{"formula": "PrVO3", "sg": "Pm-3m", "xc": "r2SCAN", "remark": "doubtful", "E_form [eV per atom]": -3.23}
{"formula": "Zr2IrCo", "sg": "R-3m", "xc": "HSE12s", "magnetic moment per atom [Bohr magnetons per atom]": 0.00}
{"formula": "Ga4BAs4Sb", "sg": "R3m", "xc": "r2SCAN", "cell volume per atom [Å^3/atom]": 22.2}
{"formula": "GaSbSe", "sg": "Cm", "case": "under 2 GPa", "xc": "r2SCAN+rVV10", "calculated direct gap Eg,dir [eV]": 1.761}